With harmonic transition-state theory on r2SCAN+rVV10//rev-vdW-DF2, we obtain for the CH3N(C)CH2* fragmentation step giving CH3NC* + CH2* on an Mo(110) slab (remark: the same calculation in rev-vdW-DF2 missed its lab check on barriers) a log10 of the forward rate constant in s⁻¹ at 200 °C of 7.7, a log10 of the forward rate constant in s⁻¹ at 300 °C of 8.8, a log10 of the forward rate constant in s⁻¹ at 400 °C of 9.5 and a log10 of the site-normalized backward rate constant in s⁻¹ at unit coverages, 300 °C of -3.3.